Computed values

## HfMn2AsP (space group Pmmn, #59), (2,2) superlattice
r²SCAN results
mean As–neighbor distance (5 nearest neighbors): 2.296 Å

## Ge2Po2TeS (space group Pm, #6), (1,1) superlattice
rev-vdW-DF2 results
D_calc: 6.896 g/cc
mean nearest-neighbour (NN) spacing: 2.698 Å
cell length a: 6.305 Å
lattice constant b: 4.014 Å
c-axis length: 7.138 Å
cell angle beta (conventional cell): 105.5 degrees

## CuIrAl10 (space group Pmmm, #47), (1,1) superlattice
GGA-PBEsol results
average volume per atom: 15.3 Å3/atom

## Co2PtPdCu2 (space group P-4m2)
BEEF-vdW results
D(E) averaged from about 0.4 eV below to about 0.4 eV above E_F: 1.345 states/eV per atom
spin polarization P close to the Fermi level: -80.26 %
largest single-site spin moment (m_max): 1.922 Bohr magnetons

## Mo2CoNi (space group I4/mmm)
LDA results
formation energy from the elements: -0.03 eV atom⁻¹

## TiCd (space group P4/nmm, #129)
rMS-RPBEl results
computed bandgap: 0.00 eV

## Cs2AgF5 (space group P4/mmm)
PET-MAD-S 1.6 (machine-learned potential) results
formation energy from the elements: -2.18 eV atom⁻¹

## wurtzite MgSe (space group P63mc)
GGA-PBEsol results
CBM effective mass: 0.19 m_0